[RPBE//rev-vdW-DF2] CH2CN on the Ni/Si-terminated NiSi(010) surface (b < a < c setting) (remark: the same calculation in rev-vdW-DF2 missed its lab check): ΔE_form with CH4, NH3 and H2 gases as the energy reference = 3.27 eV
[harmonic transition-state theory on r2SCAN+rVV10//rev-vdW-DF2] the reaction MoO2Cl2* → MoOCl2* + O* on Mo(110) precovered with 7.1 CO per nm², 1.12 nm² cell (remark: the same calculation in rev-vdW-DF2 missed its lab check on clean surfaces' barriers; it may split as it lands; may be too fast, as any rise to the separated fragments isn't counted): log10 of the forward rate coefficient in s⁻¹ at 200 °C = 8.6, log10 of the forward rate coefficient in s⁻¹ at 300 °C = 9.4, log10 of the forward rate coefficient in s⁻¹ at 400 °C = 9.9
[ωB97M-V/SMD//B3LYP-D4] H3PO4(aq) cleavage of Si-O in Si(CH2OH)(OH)2-OSiH3, a model cluster for a low-k film or a monolayer of silane, 3 additional explicit H₂O, etchant at 1 mol L⁻¹, associative reaction path (remark: this method missed its lab check; in ωB97M-V/SMD it lies below a neighboring minimum, so is no barrier from that side): first transition-state free energy referenced to the reactants at infinite separation (silicon–oxygen bond formation, 25 °C) = 50.9 kJ/mol
[ωB97M-V//ωB97X-D3(BJ)] gas-phase ion-pair formation e⁻ + BBr3(NHMe2) → BBr2(NHMe2)⁺ + Br⁻ + e⁻ (remark: not checked against measurements): thermochemical onset at 0 K = 6.15 eV